Simulation summary

rhombohedral ordered Sn0.5Ge0.5 (No. 166) by LDA → volume 27.9 Å^3/atom
TiW (P21/m) by PBE → volume 16.3 Å^3/atom